Calculated properties

Formula & Theory & Remark & Result \\
\hline
splitting of chemisorbed TiF4 into adsorbed TiF3 and a fluorine adatom on Si-terminated C54-type TiSi2(111) & rev-vdW-DF2 & an earlier saddle may be higher & Ti-F distance in the transition state (breaking bond) 2.65 Å; magnitude of the transition state's imaginary frequency (rigid slab) 42 cm-1; net Bader charge on the adsorbate in the transition state -0.80 e; zero-point correction to the forward barrier -0.02 eV \\
reaction TiF2* + H* → TiF* + HF* on Al-terminated γ-TiAl(110) & rev-vdW-DF2 & the saddle is only one stage's, and another may be higher; DFT didn't follow the whole path & Ti-F distance in the transition state (breaking bond) 2.95 Å; F-H distance in the transition state (forming bond) 0.95 Å; magnitude of the transition state's imaginary frequency (rigid slab) 49 cm-1; net Bader charge on the adsorbate in the transition state 0.40 e; zero-point correction to the forward barrier 0.03 eV \\
*TiF4 + *AlH3 → *AlH3F + *TiF3 on Al-terminated Al3Ti(110) & rev-vdW-DF2 & - & Ti-F distance in the transition state (breaking bond) 3.00 Å; F-Al distance in the transition state (forming bond) 2.30 Å; magnitude of the transition state's imaginary frequency (rigid slab) 163 cm-1; net Bader charge on the adsorbate in the transition state -3.21 e; zero-point correction to the forward barrier -0.05 eV \\